Calculated properties

amorphous SiO2 with 4.1×10¹⁴ OH/cm², reaction C2H3O2* + H2 → AcOH + H* at a full inhibitor layer of acetic acid (bound by AcOH + OH* → C2H3O2* + H2O; 3.4 per nm²), 1.45 nm² cell, gas at 10 Pa
functional: transition-state theory on ωB97M-V//r²SCAN+rVV10
remark: r2SCAN+rVV10 missed its lab check on layers' densities and losses; one patch of a glass that a learned potential made; the slab has a lower form
Arrhenius activation energy E_a with the adsorbed state as initial state, T = 250 °C: 1.88 eV
common logarithm of the forward reaction rate coefficient (per second, from the adsorbed state) at 250 °C: -8.1
common logarithm of the rate coefficient for the reverse process (per second) at 250 °C: 1.5
Arrhenius activation energy for desorption of the gaseous product at 250 °C: 0.41 eV
log10(k_des/s⁻¹) of the gaseous product at 250 °C: 12.2
lg of the reactive collision probability at the surface at 250 °C: -20.8

bare W(110), reaction MoCl5 → MoCl4* + Cl* at a full inhibitor layer of 1-hexyne (bound by BuCCH → C6H9* + ½ H2; 5.4 per nm²), 1.48 nm² cell, gas at 10 Pa
functional: transition-state theory on r²SCAN+rVV10
remark: not checked against measurements; an unconfirmed saddle; the adsorbed precursor is ionized, so this holds only at about one per cell; the top may be a constrained point on the way into the layer; with estimated vibrations
Arrhenius activation energy E_a with the adsorbed state as initial state, T = 400 °C: 1.58 eV
log10 of the attempt frequency for reaction from the adsorbed state in s⁻¹ at 400 °C: 11.4
common logarithm of the forward reaction rate coefficient (per second, from the adsorbed state) at 400 °C: -0.5
log10 of the site-normalised forward rate (s⁻¹) at 400 °C, reverse step neglected: -5.2

amorphous Si3N4 surface with 4.3 NH2 nm⁻² and 4.3 NH nm⁻², reaction N-H* + SiMe2(nBu)(NMe2) → N-SiMe2(nBu)* + HNMe2 (SiMe2(nBu)(NMe2) = butyl(dimethylamino)dimethylsilane), 2.33 nm² cell, gas at 10 Pa
functional: transition-state theory on rev-vdW-DF2//r²SCAN+rVV10
remark: this method missed its lab check on sticking probabilities; its edge-sharing tetrahedra may be unusually reactive; one patch of a glass that a learned potential made; the slab has a lower form
Arrhenius activation energy E_a with the adsorbed state as initial state, T = 250 °C: 1.30 eV
common logarithm of the forward reaction rate coefficient (per second, from the adsorbed state) at 250 °C: -1.2
common logarithm of the rate coefficient for the reverse process (per second) at 250 °C: -2.9
lg of the reactive collision probability at the surface at 250 °C: -14.3

bare (0001) face of ruthenium, reaction [C4H7O]* + Hf(NMe2)4 → NMe2* + [C4H7O]Hf(NMe2)3* (Hf(NMe2)4 = tetrakis(dimethylamido)hafnium) at a full inhibitor layer of butanal (bound by butanal → C4H7O* + ½ H2; 3.8 per nm²), less one molecule per cell,, 1.57 nm² cell, gas at 10 Pa
functional: transition-state theory on optB88-vdW//r²SCAN+rVV10
remark: not checked against measurements; from a constrained structure, not a true saddle; with estimated vibrations
Arrhenius activation energy E_a with the adsorbed state as initial state, T = 250 °C: 0.61 eV
common logarithm of the forward reaction rate coefficient (per second, from the adsorbed state) at 250 °C: 7.2
common logarithm of the rate coefficient for the reverse process (per second) at 250 °C: -0.5
log10 of the site-normalised forward rate (s⁻¹) at 250 °C, reverse step neglected: -2.9

bare (111) face of copper, reaction HfCpCl3 → Hf(C5H5)Cl2* + Cl* (HfCpCl3 = trichloro(cyclopentadienyl)hafnium), 0.88 nm² cell, gas at 10 Pa
functional: transition-state theory on rev-vdW-DF2//r²SCAN+rVV10
remark: this method missed its lab check on sticking probabilities
Arrhenius activation energy E_a with the adsorbed state as initial state, T = 250 °C: 0.09 eV
common logarithm of the forward reaction rate coefficient (per second, from the adsorbed state) at 250 °C: 11.8
common logarithm of the rate coefficient for the reverse process (per second) at 250 °C: 10.6
log10 of the site-normalised forward rate (s⁻¹) at 250 °C, reverse step neglected: 3.4

amorphous HfO2 with 6.7×10¹⁴ OH/cm², reaction OH* + HexSH → C6H13S* + H2O (HexSH = hexanethiol), 1.19 nm² cell, gas at 10 Pa
functional: transition-state theory on HSE06-D3(BJ)//r²SCAN+rVV10
remark: r2SCAN+rVV10 missed its lab check on sticking probabilities; a higher saddle may lie on the way; an approximate top, which may be no true saddle; one patch of a glass that a learned potential made
Arrhenius activation energy E_a with the adsorbed state as initial state, T = 250 °C: 0.34 eV
common logarithm of the forward reaction rate coefficient (per second, from the adsorbed state) at 250 °C: 9.2
common logarithm of the rate coefficient for the reverse process (per second) at 250 °C: 10.8
lg of the reactive collision probability at the surface at 250 °C: 0.0

H-passivated Si(100)-2×1 with each dimer atom bonded to one H, reaction Si-H* + TiBr4 → Si-Br* + TiHBr3, 1.18 nm² cell, gas at 10 Pa
functional: transition-state theory on rev-vdW-DF2//r²SCAN+rVV10
remark: this method missed its lab check on sticking probabilities
Arrhenius activation energy E_a with the adsorbed state as initial state, T = 250 °C: 1.00 eV
common logarithm of the forward reaction rate coefficient (per second, from the adsorbed state) at 250 °C: 2.5
common logarithm of the rate coefficient for the reverse process (per second) at 250 °C: 11.3
lg of the reactive collision probability at the surface at 250 °C: -11.6

pristine TiN(100), reaction Ru(EtCp)2 → C14H17Ru* + H* (by C-H scission, on the surface's metal atoms; Ru(EtCp)2 = bis(ethylcyclopentadienyl)ruthenium) at a full inhibitor layer of trimethoxy(propyl)silane (bound by Si(nPr)(OMe)3 → SiC5H13O2* + CH3O*; 1.7 per nm²), 1.78 nm² cell, gas at 10 Pa
functional: transition-state theory on rev-vdW-DF2//r²SCAN+rVV10
remark: not checked against measurements; from a constrained structure, not a true saddle; its electronic state is in doubt; other bonds change too; with estimated vibrations
Arrhenius activation energy E_a with the adsorbed state as initial state, T = 250 °C: 2.14 eV
common logarithm of the forward reaction rate coefficient (per second, from the adsorbed state) at 250 °C: -7.2